{"formula": "amorphous In-Ga oxide (In:Ga = 2:1)", "case": "Ga atom (bonded to 4 O; 3.25 Å from the defect) at interstitial H (charge -1; as a hydroxyl; nearest metals Ga at 2.4 Å, In at 2.7 Å, In at 2.8 Å, In at 2.8 Å and In at 3.2 Å)", "xc": "LAK on r2SCAN geometries", "remark": "such values missed their lab check; a learned potential made the glass; it may ionize in a larger cell; metals trap two of the electrons, and in HSE06 such forms are almost never as stable as charge +1", "NQCC C_Q for Ga-71 [MHz]": 18.8}